- the reaction ZrI4* + AlCl3* → AlCl3I* + ZrI3* on Al-terminated D023-ZrAl3(110): r2SCAN+rVV10//rev-vdW-DF2 (remark: the same calculation in rev-vdW-DF2 missed its lab check) ΔE‡ from the separately adsorbed reactants 2.06 eV
- surface reaction IrCl(CO)3(ads) + O(ads) → IrCl(CO)2(ads) + CO2(ads) on Ir(111) bearing 7.8 preadsorbed O per nm², 1.03 nm² surface supercell: optB88-vdW//rev-vdW-DF2 (remark: the same calculation in rev-vdW-DF2 missed its lab check on clean surfaces' barriers; the barrier may be too high, as the path starts above the reactants' lowest state; the layer rearranges into a higher form than its reference, and a lower one may exist; the barrier may be too low, as DFT didn't follow the whole path; a lower path may have been missed; DFT didn't follow the whole path) ΔE‡ from the separately adsorbed reactants 1.11 eV
- reaction Ru(C2H5)Cp(CO)2* + O* → Ru(C2H5)Cp(CO)* + CO2* on Ru(0001) precovered with 7.5 O per nm², 1.59 nm² surface supercell: optB88-vdW//rev-vdW-DF2 (remark: the same calculation in rev-vdW-DF2 missed its lab check on clean surfaces' barriers; an adsorbed state may be short-lived; the barrier may be far too high, as the path may not begin at the reactant's lowest pose; the barrier may be too low, as DFT didn't follow the whole path) ΔE‡ from the separately adsorbed reactants 1.91 eV
- the reaction RhCp(CO)2* + O* → RhCp(CO)* + CO2* on Rh(211) precovered with 7.9 O per nm², 1.78 nm² cell: RPBE//rev-vdW-DF2 (remark: the layer rearranges into a higher form than its reference, and a lower one may exist; an adsorbate's ring lies on the surface, and has nearly left its metal; the barrier may be too low, as DFT didn't follow the whole path) ΔE‡ from the separately adsorbed reactants 1.32 eV